Q: What does r2SCAN give for Sc4CN in P2/m?
A: The elastic shear modulus is 45.6 GPa, the elastic modulus is 118 GPa, the Poisson ratio is 0.29, the crystal density is 3.36 g cm⁻³, the K is 92.5 GPa and the universal anisotropy index A^U is 4.5.

Task: estimate the r2SCAN result for CuMnPtS4 in Imma.
Answer: average partial charge on copper by Bader partitioning 0.60 e, average partial charge on manganese by Bader partitioning 1.33 e, average partial charge on platinum by Bader partitioning 0.55 e and average partial charge on sulfur by Bader partitioning -0.62 e

Task: estimate the r2SCAN+rVV10 result for Cs2TeO3 in P321, no. 150.
Answer: mean Cs Bader volume 35.4 Å^3, mean Te Bader volume 26.6 Å^3 and mean O Bader volume 18.8 Å^3

Q: What does r2SCAN give for VSr3O6 in Cmc2_1, no. 36?
A: The elastic tensor component C11 is 107 GPa, the elastic tensor component C12 is 34.4 GPa, the elastic tensor component C13 is 51.8 GPa, the elastic tensor component C22 is 85.2 GPa, the elastic tensor component C23 is 50.9 GPa and the elastic tensor component C33 is 112 GPa.

Task: estimate the r2SCAN result for Al3IrCa2 in R-3m, no. 166.
Answer: calculated band gap with SOC 0.00 eV

Task: estimate the r2SCAN result for Hf2Pd in I4/mmm.
Answer: wavelength of the reflectance dip 420 nm and reflectivity at the dip 52 %

Task: estimate the r2SCAN result for IrO2F in Cc, no. 9.
Answer: mean Ir Bader volume 11.3 Å^3, mean O Bader volume 11.7 Å^3 and mean F Bader volume 11.3 Å^3

Task: estimate the r2SCAN result for HgPd5P in P4/mmm, no. 123.
Answer: electron occupation of the 4d subshell per palladium atom 9.3, centroid of the occupied Pd 4d PDOS (EF = 0) -2.71 eV, electron occupation of the 5d subshell per mercury atom 9.9, centroid of the occupied Hg 5d PDOS (EF = 0) -7.25 eV, electron occupation of the 3p subshell per phosphorus atom 3.4 and centroid of the occupied P 3p PDOS (EF = 0) -5.26 eV